First-principles data

Formula & Symmetry & Case & Theory & Remark & Extrinsic diffusion activation energy (fixed vacancy concentration) [eV] \\
\hline
nickel silicide Ni₂Si & Pnma & vacancy-mediated bismuth diffusion, initial Bi substitution on the Ni sublattice with an Ni vacancy, most stable pair places Bi on a Si site, setting b < a < c & DFT (r2SCAN) & this method missed its lab check; an upper bound & 0.70 \\
V2N & P-31m & Mo migration by the vacancy mechanism, on V's site, paired with a vacancy of V & optB86b-vdW on r2SCAN geometries & the same calculation in r2SCAN missed its lab check; a lower path may be missing & 2.39 \\